Crystal	Symmetry	Theory	Result
yttrium silver bismuth sulfide YAgBi2S5	Cmc2_1, No. 36	r2SCAN+rVV10	Bader volume averaged over Ag sites 20.3 Å^3; Bader volume averaged over Y sites 14.6 Å^3; Bader volume averaged over Bi sites 24.3 Å^3; Bader volume averaged over S sites 27.3 Å^3
intermetallic MgAu12In3	P4/mmm, No. 123	r2SCAN	Bader volume averaged over Mg sites 5.6 Å^3; Bader volume averaged over Au sites 19.8 Å^3; Bader volume averaged over In sites 15.5 Å^3
intermetallic LaScRh2Ga2	P-3m1, No. 164	r2SCAN	Bader volume averaged over La sites 24.2 Å^3; Bader volume averaged over Sc sites 10.2 Å^3; Bader volume averaged over Rh sites 23.0 Å^3; Bader volume averaged over Ga sites 19.0 Å^3
lanthanum beryllium titanium nitride LaBeTiN3	P2_1/m, No. 11	r2SCAN	Bader volume averaged over La sites 18.3 Å^3; Bader volume averaged over Be sites 1.5 Å^3; Bader volume averaged over Ti sites 7.5 Å^3; Bader volume averaged over N sites 14.4 Å^3
intermetallic Pd3CuGa	Cmcm, No. 63	r2SCAN	Bader volume averaged over Pd sites 15.9 Å^3; Bader volume averaged over Cu sites 10.8 Å^3; Bader volume averaged over Ga sites 11.2 Å^3
FrZn2HP2O8	Cmce, No. 64	r2SCAN	Bader volume averaged over Fr sites 42.4 Å^3; Bader volume averaged over Zn sites 10.6 Å^3; Bader volume averaged over H sites 1.1 Å^3; Bader volume averaged over P sites 2.9 Å^3; Bader volume averaged over O sites 17.1 Å^3
barium yttrium cobalt oxide BaY2CoO5	Pnma, No. 62	r2SCAN+U	Bader volume averaged over Ba sites 22.8 Å^3; Bader volume averaged over Y sites 12.1 Å^3; Bader volume averaged over Co sites 9.8 Å^3; Bader volume averaged over O sites 13.5 Å^3
TaFe4	I4/m	r2SCAN	Bader volume averaged over Ta sites 14.3 Å^3; Bader volume averaged over Fe sites 12.4 Å^3
ruthenium gallium antimonide Ru6Ga5Sb	Immm, No. 71	r2SCAN	Bader volume averaged over Ru sites 16.3 Å^3; Bader volume averaged over Ga sites 11.0 Å^3; Bader volume averaged over Sb sites 14.9 Å^3
Cs3AcSb2O6	P-3m1, No. 164	r2SCAN+rVV10	Bader volume averaged over Cs sites 34.5 Å^3; Bader volume averaged over Ac sites 21.4 Å^3; Bader volume averaged over Sb sites 28.4 Å^3; Bader volume averaged over O sites 16.9 Å^3
Ca3Al2Sn2	Immm	r2SCAN	Bader volume averaged over Ca sites 16.2 Å^3; Bader volume averaged over Al sites 21.4 Å^3; Bader volume averaged over Sn sites 50.4 Å^3
lanthanum indium telluride LaInTe2	R-3m, No. 166	r2SCAN+rVV10	Bader volume averaged over La sites 24.0 Å^3; Bader volume averaged over In sites 30.7 Å^3; Bader volume averaged over Te sites 45.7 Å^3
Ca2Cu4Si3P	P4mm, No. 99	r2SCAN	Bader volume averaged over Ca sites 12.7 Å^3; Bader volume averaged over Cu sites 14.3 Å^3; Bader volume averaged over Si sites 18.0 Å^3; Bader volume averaged over P sites 21.7 Å^3
intermetallic Ti2Rh5Ga	Pbam, No. 55	r2SCAN	Bader volume averaged over Ti sites 8.9 Å^3; Bader volume averaged over Rh sites 16.4 Å^3; Bader volume averaged over Ga sites 11.6 Å^3
intermetallic TaZnGa2	P4/mmm, No. 123	r2SCAN	Bader volume averaged over Ta sites 16.1 Å^3; Bader volume averaged over Zn sites 13.8 Å^3; Bader volume averaged over Ga sites 15.6 Å^3
intermetallic SrCu2Sn2	I4/mmm, No. 139	r2SCAN	Bader volume averaged over Sr sites 19.9 Å^3; Bader volume averaged over Cu sites 18.0 Å^3; Bader volume averaged over Sn sites 28.3 Å^3
C16H12BClN2	P2_1, No. 4	r2SCAN+rVV10	Bader volume averaged over C sites 10.7 Å^3; Bader volume averaged over H sites 6.3 Å^3; Bader volume averaged over B sites 2.3 Å^3; Bader volume averaged over N sites 14.7 Å^3; Bader volume averaged over Cl sites 29.4 Å^3
Gd(SH)2Cl	P2_1/m, No. 11	r2SCAN+rVV10	Bader volume averaged over Gd sites 16.1 Å^3; Bader volume averaged over H sites 7.3 Å^3; Bader volume averaged over S sites 23.6 Å^3; Bader volume averaged over Cl sites 26.5 Å^3
RhPt2	P-3m1	r2SCAN	Bader volume averaged over Rh sites 13.7 Å^3; Bader volume averaged over Pt sites 15.5 Å^3
intermetallic Mn2Co3Ga	Cmmm, No. 65	r2SCAN	Bader volume averaged over Mn sites 10.7 Å^3; Bader volume averaged over Co sites 12.4 Å^3; Bader volume averaged over Ga sites 12.1 Å^3
intermetallic HfBi2	Pnnm, No. 58	r2SCAN+rVV10	Bader volume averaged over Hf sites 16.9 Å^3; Bader volume averaged over Bi sites 31.2 Å^3
intermetallic BaZnAl	P-6m2, No. 187	r2SCAN	Bader volume averaged over Ba sites 31.2 Å^3; Bader volume averaged over Zn sites 31.8 Å^3; Bader volume averaged over Al sites 26.9 Å^3
barium lutetium oxide Ba3Lu2O7	I4/mmm, No. 139	r2SCAN	Bader volume averaged over Ba sites 24.3 Å^3; Bader volume averaged over Lu sites 10.8 Å^3; Bader volume averaged over O sites 15.1 Å^3
MnPd4Pt	Cmmm	r2SCAN	Bader volume averaged over Mn sites 10.2 Å^3; Bader volume averaged over Pd sites 15.3 Å^3; Bader volume averaged over Pt sites 18.0 Å^3
Ni9SiSb2	P4/mmm, No. 123	r2SCAN	Bader volume averaged over Ni sites 11.0 Å^3; Bader volume averaged over Si sites 11.2 Å^3; Bader volume averaged over Sb sites 16.0 Å^3
HfTaMoO6	P-31c	r2SCAN+U	Bader volume averaged over Hf sites 10.0 Å^3; Bader volume averaged over Ta sites 9.0 Å^3; Bader volume averaged over Mo sites 13.1 Å^3; Bader volume averaged over O sites 12.8 Å^3
intermetallic La2Ni2Al	Immm, No. 71	r2SCAN	Bader volume averaged over La sites 23.0 Å^3; Bader volume averaged over Ni sites 20.3 Å^3; Bader volume averaged over Al sites 17.6 Å^3
CaSb3	P-1	r2SCAN+rVV10	Bader volume averaged over Ca sites 15.5 Å^3; Bader volume averaged over Sb sites 34.6 Å^3
lanthanum gallium germanide La3Ga3Ge	Imm2, No. 44	r2SCAN	Bader volume averaged over La sites 26.1 Å^3; Bader volume averaged over Ga sites 26.2 Å^3; Bader volume averaged over Ge sites 26.1 Å^3
magnesium gold fluoride MgAuF6	C2/c, No. 15	r2SCAN	Bader volume averaged over Mg sites 4.6 Å^3; Bader volume averaged over Au sites 12.8 Å^3; Bader volume averaged over F sites 13.7 Å^3
intermetallic Y4Mg3Rh2	P2/m, No. 10	r2SCAN	Bader volume averaged over Y sites 20.2 Å^3; Bader volume averaged over Mg sites 24.5 Å^3; Bader volume averaged over Rh sites 34.8 Å^3
scandium zirconium ruthenium telluride Sc3Zr3RuTe2	P-62m, No. 189	r2SCAN	Bader volume averaged over Sc sites 13.4 Å^3; Bader volume averaged over Zr sites 19.7 Å^3; Bader volume averaged over Ru sites 30.5 Å^3; Bader volume averaged over Te sites 34.3 Å^3